B2GP-PLYP-D3(BJ)//ωB97X-D3(BJ) predicts that the gas-phase dissociation Hdmamp → dmamp + H (parent molecule: 1-dimethylamino-2-methyl-2-propanol, dmamp: 1-dimethylamino-2-methyl-2-propoxyl radical) (remark: not checked against measurements) has a bond cleavage energy at 0 K of 4.48 eV. r2SCAN-D4//ωB97X-D3(BJ) predicts that H⁻ formation from gaseous WHF<sub>5</sub> by electron-induced ion-pair dissociation, leaving WF<sub>5</sub>⁺ (remark: not checked against measurements) has a thermochemical onset at 0 K of 10.26 eV. LAK on r2SCAN geometries predicts that an O atom (bonded to 1 Ga and 3 Zn at 1.95 to 2.12 Å) in InGaZnO<sub>4</sub> in a low-density amorphous state at 5.24 g/cm³ (quenched, defect-free, sample ID 8) (remark: such values missed their lab check; a learned potential made the glass) has a NQCC C_Q for ¹⁷O of -2.46 MHz. HSE gives interstitial-type O defect near the boundary of non-crystalline Al<sub>2</sub>O<sub>3</sub> on non-crystalline InGaZn<sub>4</sub>O<sub>7</sub> (a-InGaZn<sub>4</sub>O<sub>7</sub>, distance to interface 2: 0.6 Å, bonded neighbors at q = 0: 1 In, 1 O, 1 Zn, at q = -2: 1 Al, 2 In, 1 Zn) (remark: one site in one model; this method missed its lab check) a 17O isotropic hyperfine interaction at the main spin-bearing atom, charge state -1 of -52.6 MHz.